Calculated properties

With HSE06 ΔSCF on r²SCAN+rVV10 geometries, we obtain for a surface Al atom (bonded to 3 O, and to Cl of the adsorbate; 0.5 Å above the adsorbate-free surface's top heavy atom) beside the adsorbed product of the step BCl3 → BCl2* + Cl* on pristine (0001) facet of α-phase Al2O3 (adsorbate coverage of 0.73 per nm²) (remark: its lab check passed, but had no case like this; the product may have lower forms) an Al 2p3/2 core-level shift with respect to the substrate line of -0.56 eV. With r²SCAN ΔSCF on r²SCAN+rVV10 geometries, we obtain for an Al atom (in CH3AlCl; bonded to C and Cl, and to 2 Cl of the surface) of reacted AlMe2Cl (split into CH3AlCl2 (with Cl from the slab, on Cl) and CH3 (on Si)) on α-cristobalite SiO2(101) surface with 4.9 Cl atoms per nm² (adsorbate coverage of 0.61 per nm²) (remark: not checked against measurements; other products may be lower) an Al 2p3/2 core-level shift (CLS) referenced to Al coordinated by 2 C and Cl in the free AlMe2Cl molecule of -0.20 eV, an initial-state effect on the Al 2p3/2 BE shift relative to the Al atom bonded to 2 C and Cl in AlMe2Cl vapor of 0.71 eV and a final-state part of the Al 2p3/2 binding-energy shift vs. Al bonded to 2 C and Cl in gas-phase AlMe2Cl of -0.91 eV. With PBEsol ΔSCF on r²SCAN+rVV10 geometries, we obtain for a surface Al atom (bonded to 3 N, and to O of the adsorbate; 1.9 Å below the adsorbate-free surface's top heavy atom; one of 2 alike) beside intact adsorbed acetic acid on (0001)-oriented AlN with three-quarters of a monolayer of fluorine atoms, referenced to the topmost aluminum layer (adsorbate coverage of 1.00 per nm²) (remark: its lab check passed, but had no case like this; the slab has an unscreened polarization field; the slab's own field lowers the top's lines by roughly 0.55 eV against the substrate's; a bond of the surface opens) an Al 2p3/2 core-level shift with respect to the substrate line of 0.40 eV. Calculations on an Al atom (in CH3Al; bonded to C, and to 3 O of the surface) of the adsorbed product of the step O-H* + O-AlMe2* → (O)2AlMe* + CH4 (earlier: AlMe3 monomer binds at O-H and loses Me as CH4) on a-Ta2O5 (4.7 OH/nm²) (adsorbate coverage of 0.79 per nm²) with PBEsol ΔSCF on r²SCAN+rVV10 geometries (remark: not checked against measurements; one small patch, and a learned potential made the glass; the surface is metastable, as it has a lower form; the product may have lower forms) yield an Al 2p3/2 binding energy shift relative to Al bonded to 3 C in gas-phase trimethylaluminum of -0.99 eV. With PBEsol ΔSCF on r²SCAN+rVV10 geometries, we obtain for an Al atom (bonded to 3 N, and to Ir of the surface) of intact adsorbed Al(NMe2)3 on pristine iridium (111) substrate (adsorbate coverage of 0.98 per nm²) (remark: not checked against measurements) a core-level Al 2p3/2 binding-energy shift (relative to Al bonded to 3 N in gaseous Al(NMe2)3, after adding the adsorbate-free surface's work function) of -0.51 eV. Calculations on an Al atom (in C2H6Al; bonded to 2 C, and to Al of the surface) of the adsorbed product of the step AlMe3 → AlMe2* + Me* on pristine aluminum (111) substrate (adsorbate coverage of 0.91 per nm²) with r²SCAN ΔSCF on r²SCAN+rVV10 geometries (remark: not checked against measurements; the product may have lower forms) yield a core-level Al 2p3/2 binding-energy shift (relative to Al bonded to 3 C in gaseous AlMe3, after adding the adsorbate-free surface's work function) of -2.76 eV, an initial-state part of the Al 2p3/2 shift (relative to Al bonded to 3 C in gaseous AlMe3, after adding the adsorbate-free surface's work function) of 0.68 eV and a final-state (screening) part of the Al 2p3/2 shift (relative to Al bonded to 3 C in gaseous AlMe3, after adding the adsorbate-free surface's work function) of -3.44 eV.